DFT results

At the r2SCAN on HSE06 geometries level, a substitutional Mn dopant in C (Fd-3m) (q = +1, S = 1, approx. C3v) shows a total carbon spin population of -0.06 electrons and a total manganese spin population of 2.06 electrons.
According to HSE, the F(O)-Ti(Hf) associate in HfO2 (hafnium dioxide) (Pca21) (charge -1, spin 1, on the O site with 3 Hf at a mean 2.10 Å, about C1 symmetry, nucleus: Ti with 6 O at 2.16 to 2.39 Å and 1 F at 2.20 Å, part of the defect and with the most spin) (remark: transition-metal guests' couplings missed their lab check; much of the isotropic part may be the PAW potential's error; the electron may be partly the host's own; the orbital term is left out, and may be large) has a ⁴⁷Ti principal hyperfine coupling constant (smallest in magnitude) of 38.5 MHz, an intermediate-magnitude principal value of the ⁴⁷Ti hyperfine tensor of 44.6 MHz, a principal value of A(⁴⁷Ti) with the largest magnitude of 46.7 MHz and an a_iso^core(⁴⁷Ti) of 51.9 MHz.